[r2SCAN+rVV10, averaged at 300 K] CoTeCl (space group C2/m, monoclinic): average hole effective mass = 3.40 m_0
[r²SCAN] rock-salt magnesium sulphide: ε(0) = 14; vs measured: static permittivity = 11 (rock salt)
[r²SCAN] SrRh2Ga2 (space group I4/mmm, tetragonal): mean atomic volume = 19 A^3/atom
[r2SCAN+rVV10] BCl3 (space group P63/m): calculated energy band gap = 4.9 eV
[HSE06] RbAgCrO4 (space group Cmcm, orthorhombic): calculated energy band gap = 2.8 eV
[r²SCAN] Sb2Te3 (antimony(III) telluride) (space group P-3m1, trigonal), temperature: 600, carriers: holes, doping: 19: hole deformation potential Ξ_h = 5.1 eV, electronic dielectric constant supplied to AMSET = 26.4, relative permittivity ε_r (static, AMSET input) = 108.3, effective polar optical phonon energy = 18 meV, longitudinal modulus used as AMSET input = 38 GPa
[r²SCAN] Hf2TcOs (space group Fm-3m): ρ_ph(300 K) along the best-conducting direction (r2SCAN) = 8.56 μΩ·cm, r2SCAN electrical resistivity anisotropy ratio (max/min) = 1, Ziman resistivity ρ_e-ph at T = 77 K (r²SCAN) = 1.21 μΩ·cm, temperature coefficient of resistivity (TCR) due to electron-phonon scattering at 300 K, calculated with r2SCAN = 0.36 % per K, Drude scattering time τ at 300 K = 15.2 fs, plasma energy ħω_p (r2SCAN) = 6.13 eV
[r²SCAN] YBi3O6 (space group Pmn21): enthalpy of formation = -1.9 eV/atom
[HSE06] MnNbO4 (space group I41md, tetragonal): calculated E_g^dir = 2.59 eV
[phonons alone in r2SCAN, at 300 K] KPdH2 (space group Cmcm, orthorhombic): r2SCAN electron mean free path at 300 K = 6.0 nm
[r2SCAN+rVV10] Ba2AlGeF2 (space group P63/mmc, hexagonal): mass density = 4.77 g cm⁻³, signed distance to the hull of all other phases (positive above) = 85 meV atom⁻¹, cohesive energy (E_coh) = 4.66 eV/atom, density of states at the Fermi level = 0.22 per eV per atom
[GW (G0W0 from r2SCAN)] KRa2LaO4 (space group Cmmm, orthorhombic): calculated energy band gap = 4.3 eV